First-principles data

sodium monogermanide (No. 63) was studied in phonons alone in PBEsol, at 300 K, where its electron mean free path λ (300 K) equals 12.1 nm.
β′-CuZn was studied in phonons alone in r2SCAN, at 300 K, where its electron mean free path λ (300 K) equals 18.7 nm.
Within phonons alone in PBEsol, at 300 K, Ca2YbGa2H2 (No. 139) is found to have an electron mean free path λ (300 K) of 5.8 nm.
ThAl2 (No. 191) was studied in phonons alone in r2SCAN, at 300 K, where its electron mean free path λ (300 K) equals 32.6 nm.